First-principles data

AgCuSn$_{2}$Se$_{4}$ (space group Fmm2) was studied in r2SCAN+rVV10, where its product of resistivity and electron mean free path along the least favourable axis equals 129 ×10⁻¹⁶ Ω m².

TiTaFe$_{2}$ (space group P4/mmm) was studied in r²SCAN, where its modulus of elasticity in shear equals 90.8 GPa, its E-modulus equals 230 GPa, its Poisson ratio equals 0.27, its calculated density equals 10.3 g/cc, its bulk modulus B equals 165 GPa and its elastic anisotropy (universal index) equals 0.05.

Within r²SCAN, LaIr2Ge2 (space group I4/mmm) is found to have an unscreened intraband plasma energy of 4.09 eV, a lowest unscreened intraband plasma energy over electric-field directions of 3.11 eV, a ħω of the lowest plasmon of 14.92 eV, a solar absorptivity of the opaque material of 50 %, a luminous transmittance T$_{lum}$ for a 10 nm thin film of 29 % and a width of the energy range where the principal components of Re ε differ in sign of 0.08 eV.

Cs$_{3}$Sb$_{2}$I$_{6}$Br$_{3}$ (space group P$\bar{3}$m1) was studied in r2SCAN+rVV10, where its ΔH$_{f}$ equals -1.14 eV per atom.

Within r²SCAN, HgBeO$_{2}$ (space group I$\bar{4}$2d) is found to have a 5d-projected electron count per Hg site in the occupied bands of 9.9, an occupied Hg 5d band centre relative to the VBM of -5.44 eV, a 2p-projected electron count per O site in the occupied bands of 5.0 and an occupied O 2p band centre relative to the VBM of -2.62 eV.

Within r²SCAN, La$_{2}$Pt$_{3}$SnSi$_{4}$ (space group P$\bar{4}$m2) is found to have a real part of the relative permittivity at 633 nm of 4.2 and an optical dielectric constant (imaginary part, 633 nm) of 17.

Within r²SCAN, Zr$_{2}$TiAs$_{2}$ (space group P4/mbm) is found to have an imaginary part of the interband dielectric function at 3 eV of 16 and an imaginary part of the interband dielectric function at 5 eV of 11.

Within r²SCAN, Ca$_{3}$CrN$_{4}$ (space group Pmn2$_{1}$) is found to have a band gap pressure coefficient of 15.1 meV/GPa, a calculated hydrostatic deformation potential of the gap (dE_g/dlnV) of -1.39 eV, a calculated derivative of the smallest direct gap with respect to ln V of -1.70 eV and a bulk modulus B of 91.9 GPa.

Ni$_{4}$Cu$_{3}$Si (space group I4/mmm) was studied in r²SCAN, where its average partial charge on nickel by Bader partitioning equals -0.14 e, its average partial charge on copper by Bader partitioning equals 0.04 e and its average partial charge on silicon by Bader partitioning equals 0.43 e.

Ba$_{3}$Au$_{2}$Al$_{7}$ (space group R$\bar{3}$m) was studied in r²SCAN, where its imaginary part of the interband dielectric function at 0.5 eV equals 67, its imaginary part of the interband dielectric function at 0.75 eV equals 54, its imaginary part of the interband dielectric function at 1 eV equals 40, its imaginary part of the interband dielectric function at 1.25 eV equals 28, its imaginary part of the interband dielectric function at 1.5 eV equals 23 and its imaginary part of the interband dielectric function at 2 eV equals 18.

Ti$_{2}$TaSe$_{6}$ (space group P$\bar{3}$1m) was studied in r2SCAN+rVV10, where its compression modulus equals 40 GPa.

RbGaUCl$_{6}$ (space group P$\bar{3}$1c) was studied in r2SCAN+U, where its calculated band gap equals 1.73 eV.

WMoTe$_{2}$Se$_{2}$ (space group P3m1) was studied in r2SCAN+rVV10, where its in-plane electron effective mass m*$_{ab}$ equals 0.60 m₀ and its effective electron mass in the c direction equals 0.70 m₀.

Within r²SCAN, Sr$_{2}$Zn$_{7}$Si (space group P$\bar{4}$m2) is found to have a product of resistivity and electron mean free path along the least favourable axis of 25.3 ×10⁻¹⁶ Ω m².

Within r2SCAN+rVV10, C$_{4}$H$_{6}$LiN$_{3}$O$_{6}$ (space group P$\bar{1}$) is found to have an effective mass of electrons at an angle of 11° to the crystallographic b axis of 1.4 m₀, an electron m* at 9° relative to the a axis of 7.0 m₀ and a m$_{e}$* (4° from c*) of 25 m₀.

SrLaCuSe$_{3}$ (space group Cmcm) was studied in r2SCAN + spin-orbit coupling, where its Δ$_{SO}$ equals 0.15 eV, its magnitude of the valence-band spin splitting equals 0.00 meV, its VB spin-splitting coefficient α equals 0.00 eV Å, its conduction band spin-splitting energy equals 0.00 meV and its conduction-band spin-splitting coefficient α equals 0.00 eV Å.

BaHI$_{3}$O$_{9}$ (space group P2$_{1}$/c) was studied in r²SCAN, where its calculated band gap equals 3.88 eV.

V$_{7}$W$_{2}$Mo$_{2}$ (space group C2/m) was studied in r²SCAN, where its average partial charge on vanadium by Bader partitioning equals 0.52 e, its average partial charge on tungsten by Bader partitioning equals -1.09 e and its average partial charge on molybdenum by Bader partitioning equals -0.74 e.

Within r2SCAN shifted to the HSE06 gap, RbTeF$_{5}$ (space group Pnma) is found to have a RI (long-wavelength limit) of 1.53, an optical permittivity ε$_{opt}$ of 2.35, a n at 589 nm of 1.55, a birefringence Δn at long wavelengths of 0.083, a birefringence at a wavelength of 589 nm of 0.088 and an Abbe's number of 51.

Ta$_{2}$Co$_{3}$Ga (space group P6$_{3}$/mmc) was studied in r²SCAN, where its Ta 5d PDOS at E$_{F}$ (states/eV/Ta atom) equals 0.85, its Co 3d PDOS at E$_{F}$ (states/eV/Co atom) equals 0.64, its Ga 4s PDOS at E$_{F}$ (states/eV/Ga atom) equals 0.012 and its Ga 4p PDOS at E$_{F}$ (states/eV/Ga atom) equals 0.26.

Within r²SCAN, ScReGe$_{2}$ (space group Pbam) is found to have a N(E$_{F}$) of 0.28 per eV per atom.

Within r²SCAN, ordered MgHf$_{0.5}$Zr$_{0.5}$ (space group P2$_{1}$/m) is found to have an unscreened intraband plasma energy of 3.61 eV, a lowest unscreened intraband plasma energy over electric-field directions of 2.63 eV, a ħω of the lowest plasmon of 14.57 eV, a localised surface plasmon Q factor (−ε$_{1}$/ε$_{2}$) for 633 nm light of 0.14, a solar absorptivity of the opaque material of 36 % and a luminous transmittance T$_{lum}$ for a 10 nm thin film of 18 %.

Within r²SCAN, Ta$_{6}$NiGa$_{2}$ (space group P$\bar{6}$2m) is found to have an elastic constant C$_{11}$ of 353 GPa, an elastic constant C$_{12}$ of 131 GPa, an elastic constant C$_{13}$ of 152 GPa, an elastic constant C$_{33}$ of 298 GPa and an elastic constant C$_{44}$ of 110 GPa.

Cs$_{2}$LiScAt$_{6}$ (space group Fm$\bar{3}$m) was studied in r2SCAN+rVV10, where its E$_{hull}$ equals 19 meV/atom, its calculated density equals 6.09 g/cc and its formation enthalpy with spin-orbit coupling equals -1.219 eV per atom.